With r²SCAN+rVV10, we obtain for Ba2AlBiO6 in Fm-3m, no. 225 (remark: doubtful: the gap is so narrow that the bands may be crossed or inverted) a calculated energy gap of 0.14 eV.

Calculations on Ba4SnGeBi4 in Cm (-1.2% biaxial strain in the (010) plane) with DFT (PBEsol) yield an E(ε) − E(0) of 2.127 meV/atom and an avg. in-plane stress (+ = tension) of -0.701 GPa.

With PET-OMat-S (machine-learned potential), we obtain for Sn3Ge12Pb in P3m1, no. 156 (+1% uniaxial strain along [11-20], other dimensions held) an E(ε) − E(0) of 0.647 meV/atom and a uniaxial tensile stress (negative in compression) of 0.795 GPa.

With MACE-MPA-0 (machine-learned potential), we obtain for Sb3Se3O in P6_3/m, no. 176 a heat of formation of -0.49 eV/atom.

With PET-OMat-S (machine-learned potential), we obtain for CsCl-type NpAs a G_VRH of 13.46 GPa, a Hill-averaged Young's modulus of 38.41 GPa, an isotropic Poisson ratio (VRH) of 0.427, a polycrystalline longitudinal elastic wave velocity vl of 2.952 km s⁻¹, a transverse acoustic velocity vT in polycrystalline form of 1.056 km s⁻¹ and a θD from the mean sound velocity of 128.6 K.

Calculations on ScTi2VO6 in R3, no. 146 (R3 order with 62% unlike pairs) with r2SCAN meta-GGA yield a heat of formation of -3.24 eV/atom.

With HSE06@PBE, we obtain for BaSnHf2O6 in Pmm2 a calculated energy gap of 4.21 eV.

With r²SCAN+D3(BJ), we obtain for C4H4AlI3N2 in P-1, no. 2 (on the lattice of C4H4GaI3N2) (remark: doubtful) an effective mass of electrons of 4.83 m0.